hcp Sc (space group P63/mmc), (10-10) surface
functional: r2SCAN
remark: on (10−10)
DFT-r2SCAN reaction barrier for H2O dissociation from the adsorbed molecular precursor: 0.11 eV
transition-state (TS) energy for H2O splitting at the r2SCAN level: -0.976 eV
H2O dissociated-state energy with the fragments next to each other (r2SCAN meta-GGA): -4.22 eV

ScIrAs (space group Pnma)
functional: r2SCAN
enthalpy of formation: -1.06 eV per atom

Ag4In3 (space group I4/mmm), NM calculation
functional: r2SCAN
enthalpy of formation: -0.01 eV per atom

AgCSO3F3 (space group R-3)
functional: r2SCAN+rVV10
ρ: 3.43 g/cm³
energy above the convex hull of competing phases: 127 meV atom⁻¹
cohesive energy of the solid: 4.15 eV per atom

AcIr2 (space group Fd-3m)
functional: r2SCAN
incompressibility: 172 GPa

ZnInGeAs3 (space group Cm)
functional: r2SCAN+rVV10
volume per atom: 24.1 Å³/atom

Sn2Te3O8 (space group Cmcm)
functional: r2SCAN
enthalpy of formation: -1.13 eV per atom

Ag2HgSiSe4 (space group I-42m)
functional: r2SCAN+rVV10
ρ: 6.20 g/cm³
energy above the convex hull of competing phases: 28 meV atom⁻¹
cohesive energy of the solid: 3.11 eV per atom